Compound	Space group	Case	Theory	Largest long-lived d-shell local moment in the paramagnetic state [Bohr magnetons]	max. d-shell μ_inst [Bohr magnetons]
NiAl2O4	I41/amd, tetragonal	scandium on the nickel site (Sc_Ni), 1 of 4 replaced	PBEsol+DMFT	1.947	1.965